[rMS-RPBEl] ZnTe, uniaxial strain ∥ [111]: +1.5%: strain energy per atom = 2.240 meV/atom, longitudinal stress in uniaxial tension (+) or compression (−) = 1.508 GPa
[DFT-LDA] Co4NiPtGa6 (space group I4/mmm), at 15 GPa: average DOS within approximately ±0.4 eV of the Fermi level = 0.416 states/eV per atom